First-principles data

At the r2SCAN+rVV10 level, the H adatom on β-Si3N4(10-10) bearing 4.5 NH2 and 4.5 NH groups per nm² (areal density of adsorbates: 0.76 nm⁻²) (remark: a self-trapped state could be lower) shows a nonlocal dispersion term of the adsorption energy of -0.12 eV, a zero-point energy change on adsorption of 0.33 eV and a highest harmonic wavenumber of the adsorbate of 2961 cm-1.
At the rev-vdW-DF2 level, one Pt atom on a free-standing pristine NbS2 monolayer with the trigonal prismatic 1H structure (remark: not checked against measurements) shows a barrier to pass through the sheet from where it lands of 2.09 eV and a barrier to pass through the sheet from its deepest site of 2.22 eV.
According to HSE06 ΔSCF on r2SCAN geometries, an O atom (of a hydroxyl; neighbours Zn at 2.01 Å (which has 4 O), Zn at 2.26 Å (5 O), In at 2.32 Å (6 O); H at 0.970 Å; 0.97 Å from the defect) at interstitial H (charge -1; as a hydroxyl; nearest metals Zn at 2.3 Å, Zn at 2.5 Å, Zn at 2.7 Å, In at 2.7 Å and In at 2.8 Å) in amorphous In-Ga-Zn oxide (In:Ga:Zn = 4:2:3) (remark: a learned potential made the glass; it may ionize in a larger cell; metals trap two of the electrons, and in HSE06 such forms are almost never as stable as charge +1; without the cell's charged background, about 0.2 eV higher per unit of positive charge) has a core-level O 1s binding-energy shift (relative to its element's mean in the defect-free film) of 1.60 eV.
According to r2SCAN meta-GGA, an O atom (bonded to 2 In and 2 Zn; 3.37 Å from the defect) at an O vacancy (charge +2; the missing O was bonded to 1 In, 1 Ga and 2 Zn; nearest metals Zn at 1.6 Å, In at 2.3 Å, Zn at 2.3 Å, Ga at 2.7 Å and In at 3.4 Å) in amorphous InGaZnO4 (cooled at 270 K/ps) (remark: not checked against measurements; a learned potential made the glass; without the cell's charged background, about 0.2 eV higher per unit of positive charge; with the core hole its sign may differ) has an initial-state O 1s binding-energy shift (relative to its element's mean in the defect-free film) of -0.03 eV and an initial-state O 1s binding-energy shift (relative to the same atom without the defect) of 0.25 eV.
At the RPBE//rev-vdW-DF2 level, the reaction Pt(cyclo[CCHCHCHCH])* → Pt* + cyclo[CCHCHCHCH]* on Si-terminated PtSi(011) (axes b < a < c) (remark: the saddle has no imaginary mode on a rigid slab) shows an activation barrier from the adsorbed reactant of 0.57 eV.
According to ωB97M-V//ωB97X-D3(BJ), gaseous MoI (name: molybdenum monoiodide) has a Mo 5s share of the extra electron's orbital in the relaxed anion of 50 %, a Mo 4d share of the extra electron's orbital in the relaxed anion of 16 %, a I 5p share of the extra electron's orbital in the relaxed anion of 15 %, a share of the extra electron's orbital in the relaxed anion that lies outside the free atoms' occupied shells of 16 % and a root-mean-square radius of the extra electron's orbital in the relaxed anion of 2.5 Å.
At the LDA on r2SCAN+rVV10 geometries level, a free-standing (111) film of 5 cation layers cut from monoclinic (P21/c) HfO2 (with 1 NH3 taken up on each face per 49 Å² cell) (remark: not checked against measurements) shows a surface energy (mean of both faces, relative to the crystal and free NH3 at 0 K) of 1.02 J/m², an energy relative to the bulk monoclinic (P21/c) phase and free NH3 at 0 K of 308.2 meV per cation and an energy change from the bare film (per NH3 taken up, negative if favorable) of -1.904 eV.
At the transition-state theory on r2SCAN+rVV10 level, the reaction MoCl5 → MoCl4* + Cl* at a full inhibitor layer of pivalic acid (bound by tBuCOOH → C5H9O2* + ½ H2; 3.9 per nm²) on clean TiN(100) (lateral cell area 1.78 nm², under 10 Pa of gas) (remark: not checked against measurements; a product has no bond to the surface, and might desorb; an unconfirmed saddle; each molecule is taken to wait as the bound ion; the adsorbed precursor is ionized, so this holds only at about one per cell; the product can fall back, so it assumes a further step that takes 1 s; the reference layer relaxed to a lower form; with estimated vibrations) shows a log10 of the net rate per site in s⁻¹, ignoring competing reactions (250 °C) of -3.5, a log10 of the net rate per site in s⁻¹, ignoring competing reactions (400 °C) of -2.1 and a log10 of the net rate per site in s⁻¹, ignoring competing reactions (550 °C) of -3.9.
According to r2SCAN meta-GGA, the Σ87 (11 -7 2)[11-2] symmetric tilt grain boundary in bcc Ta (remark: may depend on the cell's size) has a shortest Ta-Ta distance of 2.53 Å.
At the HSE06+D3(BJ)//r2SCAN+rVV10 level, Ti_6 on clean α-Al2O3(0001) (most stable configuration found, no reaction with the surface) (remark: the same calculation in r2SCAN+rVV10 missed its lab check; the program warned about an electronic state; the flat form isn't level) shows a binding energy per atom against isolated adatoms (positive if bound) of 0.48 eV, a binding energy per atom against free atoms (positive if bound) of 3.85 eV and an energy to split into adsorbed clusters of 4 and 2 atoms of 0.79 eV.
At the r2SCAN ΔSCF on r2SCAN+rVV10 geometries level, a surface Ru atom (bonded to 6 Al and 4 Ru, and to 2 Cl of the adsorbate; 0.2 Å above the adsorbate-free surface's top heavy atom) beside reacted InCl3 (split into ClIn (on Ru) and 2 × Cl (on Al and Ru)) on clean RuAl(110) (adsorbed at an areal density of 1.00/nm²) (remark: its lab check passed, but had no case like this; other products may be lower) shows a core-level Ru 3d5/2 binding-energy shift (relative to the substrate's own line) of 0.20 eV, an initial-state part of the Ru 3d5/2 shift (relative to the substrate's own line) of 0.38 eV and a final-state (screening) part of the Ru 3d5/2 shift (relative to the substrate's own line) of -0.18 eV.
According to scalar-relativistic r2SCAN, the Rb + I system (two neutral atoms in free space) (lowest unrestricted SCF solution located) has an expectation value of S² (2.2 Å apart) of 0.00, an expectation value of S² (2.4 Å apart) of 0.00 and an expectation value of S² (2.6 Å apart) of 0.00.
At the rev-vdW-DF2 level, P(CH3)3 adsorbed on Cu(111) (A = 0.9 nm²) shows a work function (1.1 per nm²) of 3.71 eV, a mean Bader charge per adsorbate (1.1 per nm²) of 0.21 e, a work function (2.2 per nm²) of 3.01 eV, a mean Bader charge per adsorbate (2.2 per nm²) of 0.14 e, a work function (3.3 per nm²) of 2.57 eV and a mean Bader charge per adsorbate (3.3 per nm²) of 0.09 e.
According to PBEsol + Boltzmann transport with a constant mean free path, Cs2Cu5Se4 in Cmcm (r2SCAN structure, axes a < c < b) (remark: the same calculation in r2SCAN missed its lab check; a component's sign depends on the scattering that is assumed; so anisotropic that a polycrystal's value can lie far from the mean; numerically unsure, as it hardly conducts in one direction) has an ordinary weak-field Hall coefficient at 295 K (negative if electron-like) (field along a) of 77.4 ×10⁻¹⁰ m³/C, an ordinary weak-field Hall coefficient at 295 K (negative if electron-like) (field along b) of 13.0 ×10⁻¹⁰ m³/C, an ordinary weak-field Hall coefficient at 295 K (negative if electron-like) (field along c) of 8.38 ×10⁻¹⁰ m³/C and an ordinary weak-field Hall coefficient at 295 K (negative if electron-like) (averaged over directions) of 32.9 ×10⁻¹⁰ m³/C.
According to r2SCAN meta-GGA, monoclinic (P21/c) HfO2 with Sr on 3.12% of the cation sites and compensating vacancies on 1.56% of the O sites (clamped to the polar phase's (001) plane at -2% biaxial strain, in its own lowest orientation, one quasi-random Hf31SrO63 cell) (remark: not checked against measurements) has an energy relative to the polar Pca21 film of -36.7 meV per formula unit.
According to r2SCAN+rVV10, the etch step (*O)Si(OH)3 + H2O(g) → *OH + Si(OH)4(g) (H2O breaking the last Si-O back bond, with a neighbouring group of the surface as the proton's relay; once the site has reacted with 2 H2O) on a-SiO2 (4.1 OH/nm²) (initial d(Si-O) = 1.62, 1.63, 1.63, 1.63 Å at the reacting Si, 1.63 Å bond broken, cell area 1.45 nm²) (remark: this method missed its lab check on barriers; one patch of a glass that a learned potential made; one site of one small amorphous model; the surface is metastable, as it has a lower form) has an activation barrier (from the adsorbed state) of 1.69 eV, a transition-state energy (relative to the separated reactants) of 0.93 eV and a reverse barrier (from the adsorbed products) of 1.13 eV.
According to rev-vdW-DF2//r2SCAN+rVV10, the reaction WF6 → WF5* + F* (dissociative adsorption) on ruthenium (0001) surface with a quarter monolayer of oxygen adsorbed at hcp sites in a (2×2) pattern (surface supercell of 1.01 nm²) (remark: r2SCAN+rVV10 missed its lab check on barriers; the saddle covers only part of the step) has an activation barrier (from an intermediate) of 0.30 eV, a transition-state energy (relative to the separated reactants) of -0.56 eV, a reverse barrier of 0.06 eV and an overall barrier (largest rise from any state to a later one) of 0.30 eV.
At the transition-state theory on CCSD(T)//PBE0-D3(BJ) level, the gas-phase reaction Zn(NMe2)2 + H2S → Zn(NMe2)(SH) + HNMe2 (remark: not checked against measurements; the reactants first form a complex; the barrier from the reactants' complex may be much higher) shows a log10 of the rate per molecule in s⁻¹ under 100 Pa of the co-reactant (200 °C) of 4.1, a log10 of the rate per molecule in s⁻¹ under 100 Pa of the co-reactant (300 °C) of 3.9 and a log10 of the rate per molecule in s⁻¹ under 100 Pa of the co-reactant (400 °C) of 3.7.
At the r2SCAN+rVV10 level, yttrium–silicon co-doped tetragonal ZrO2 (P42/nmc), on 12.5% and 6.25% of cation sites respectively, with 3.12% of O sites vacant as compensation (stress-free, Zr26Y4Si2O62 SQS supercell, one configuration) (remark: not checked against measurements) shows a theoretical band gap (counting any defect levels) of 4.40 eV.
At the HSE06 hybrid DFT level, monoclinic (P21/c) ZrO2 with Y on 12.5% of the cation sites and compensating vacancies on 3.12% of the O sites, with the dopants clustered on neighbouring sites (no applied stress or strain, modeled with a Zr28Y4O62 cell) (remark: not checked against measurements) shows a shortest edge of the pseudocubic cell of 5.198 Å, a middle edge of the pseudocubic cell of 5.213 Å and a longest edge of the pseudocubic cell of 5.353 Å.
According to r2SCAN+rVV10, the reaction SiCl2(g) → SiCl2* (addition to dangling bonds; the Si atom bridges the two sites) at an atom of a step's edge and the lower terrace's nearest (bare C and bare Si) on otherwise H-covered 4H-SiC(0001) with bilayer steps (2.62 nm² cell) (remark: this method missed its lab check on barriers; no saddle was found) has an activation barrier (from the start of the path) of 0.00 eV.
At the scalar-relativistic r2SCAN level, an isolated pair of neutral K and Tl atoms (lowest electronic state found, the interaction energy over the bare nuclei's repulsion) (remark: not checked against measurements) shows a screening function (0.3 Å apart) of 0.120, a screening function (0.35 Å apart) of 0.0942, a screening function (0.4 Å apart) of 0.0745, a screening function (0.45 Å apart) of 0.0595, a screening function (0.5 Å apart) of 0.0483 and a screening function (0.6 Å apart) of 0.0330.
According to ωB97M-V//r2SCAN+rVV10, the reaction AlCl2* + F* + HCl(g) → AlCl3* + HF(g) at a top Al atom (originally bonded to 4 F and 2 O) on amorphous AlOF (in a rebuilt form of the surface, 1.39 nm² cell) (remark: not checked against measurements; a state may be metastable; one site of one small amorphous model) has a reaction energy of the ligand's uptake of 0.75 eV.
At the r2SCAN+rVV10 level, In/Ta co-substituted Pca2₁ HfO2 (In on 3.12% of cation sites, Ta on 3.12% of cation sites) (zero stress, one Hf30InTaO64 SQS supercell, best unconstrained minimum-energy path found for switching 32 f.u.) shows a volume per cation site (at the transition state) of 32.85 Å³ and a theoretical band gap (at the transition state) of 4.30 eV.
According to r2SCAN+rVV10, the reaction SiH2Cl2(g) → SiHCl2* + H* (dissociative adsorption) at the two atoms of one dimer (bare Si and bare Si) on clean Si(001)-2×1 with a single Sn atom at the nearest non-bonded equivalent surface site (surface supercell of 2.36 nm²) (remark: this method missed its lab check on barriers) has an activation barrier (from the adsorbed state) of 0.31 eV, a transition-state energy (relative to the separated reactants) of -0.22 eV, a reverse barrier of 2.12 eV and an overall barrier (largest rise from any state to a later one) of 0.31 eV.
At the HISS level, F interstitial in amorphous In-Ga-O (In:Ga = 1:1) (fluoride site at q = -1, F–In bond lengths 2.17, 2.18 and 2.24 Å, E_F at the CBM, referenced to ½F2) (remark: a learned potential made the glass; not checked against measurements; one site in one model) shows a formation energy (charge -1) of -3.72 eV.
At the a collision-limit estimate on r2SCAN-D4//PBE0-D3(BJ) level, the gas-phase reaction TaF4(OEt) → TaF4 + OEt (remark: not checked against measurements) shows a log10 of an upper bound on the high-pressure rate constant in s⁻¹ (200 °C) of -28.1, a log10 of an upper bound on the high-pressure rate constant in s⁻¹ (300 °C) of -19.7 and a log10 of an upper bound on the high-pressure rate constant in s⁻¹ (400 °C) of -13.9.
According to ωB97X-D3(BJ), gaseous AlH(SH)⁺ (singlet, cation of: hydrido(sulfanyl)aluminium) has a Al-H distance (center to ligand) of 1.546 Å, a Al-S distance of 2.098 Å and a H-Al-S angle of 179 degrees.
At the ωB97M-V//r2SCAN+rVV10 level, the etch step PF3(g) → F (on 3 Sr and 1 Ti) + PF2 (on 1 O and 2 Sr) (PF3 breaking its P-F bond) on clean SrO-terminated (001) surface of tetragonal SrTiO3 (cell area 1.21 nm²) (remark: not checked against measurements) shows a reaction energy (from the separated reactants to the product) of -3.09 eV.
According to ωB97M-V//ωB97X-D3(BJ), gaseous OsOCl2 (name: dichlorooxoosmium) (remark: not checked against measurements) has a vertical ionization energy of 9.37 eV, an adiabatic ionization energy of 9.26 eV, a vertical electron affinity of 2.12 eV and an adiabatic electron affinity of 2.43 eV.
At the transition-state theory on HSE06-D3(BJ)//r2SCAN+rVV10 level, the reaction BH3(g) → BH2* + H* (dissociative adsorption; BH2 goes to the Ge atom and H to the Sn atom) at neighbouring atoms of two dimers in one row (bare Ge and bare Sn) on clean Ge(001)-(2×1) surface (surface supercell of 2.56 nm²) (remark: r2SCAN+rVV10 missed its lab check on barriers; a higher saddle may lie on the way) shows a log10 of the rate of crossing the barrier in s⁻¹ (from the gas at 1 Torr, per free site, 400 °C) of 4.8, a log10 of the rate of crossing the barrier in s⁻¹ (from the gas at 1 Torr, per free site, 500 °C) of 4.5, a log10 of the rate constant of crossing the barrier in s⁻¹ (from the adsorbed state, 300 °C) of 4.0, a log10 of the rate constant of crossing the barrier in s⁻¹ (from the adsorbed state, 400 °C) of 5.4 and a log10 of the rate constant of crossing the barrier in s⁻¹ (from the adsorbed state, 500 °C) of 6.4.
According to transition-state theory on optB88-vdW//r2SCAN+rVV10, bis(ethylcyclopentadienyl)ruthenium adsorbed on a full inhibitor layer of 3-hexyne (bound by hexyne + H* → C6H11*; 2.7 per nm²), less one molecule per cell, on a-TiO2 (4.1 OH/nm²) (supercell area of 1.46 nm²) (remark: not checked against measurements; one patch of a glass that a learned potential made; with estimated vibrations) has a Arrhenius activation energy of molecular desorption (250 °C) of 1.27 eV, a log10 of the rate constant of molecular desorption in s⁻¹ (150 °C) of 3.1, a log10 of the rate constant of molecular desorption in s⁻¹ (250 °C) of 6.0 and a log10 of the rate constant of molecular desorption in s⁻¹ (350 °C) of 8.0.